PBEsol on rescaled r2SCAN geometries run on molybdenum phosphide (No. 187), freestanding 1.13-nm-thick (11-20)-oriented thin film, 7 atomic layers thick, top surface covered by an ordered fluorine overlayer at 5.6 atoms nm⁻² (remark: not checked against measurements) finished: energy of adsorption per fluorine atom from 1/2 F2, negative when bound, neglecting zero-point vibrations = -4.07 eV
RPBE on rescaled r2SCAN geometries run on gold (No. 225), freestanding 1.19-nm-thick (111)-oriented thin film, 5 atomic layers thick, top surface covered by an ordered fluorine overlayer at 6.8 atoms nm⁻² (remark: not checked against measurements) finished: energy of adsorption per fluorine atom from 1/2 F2, negative when bound, neglecting zero-point vibrations = -1.42 eV
DFT-r2SCAN run on CuAl2 (I4/mcm), free-standing 1.1 nm thick (100) film, 11 atomic layers, both faces Al-terminated and cut 1.09 Å above the next Al layer, with 3.5 F atoms/nm² adsorbed in an ordered layer on the top face (remark: not checked against measurements; partly reconstructed from the ideal cut) finished: energy of adsorption per fluorine atom from 1/2 F2, negative when bound, neglecting zero-point vibrations = -4.73 eV